Simulation summary

formula	system	method	mean bond length d_B–Si from the defect B to its 4 nearest Si atoms (64-atom host supercell, 1×1×1 k-mesh) [angstrom]
diamond cubic Si	$\mathrm{B_{Si}}$, charge -1, Td symmetry	RPBE at r²SCAN's lattice	2.089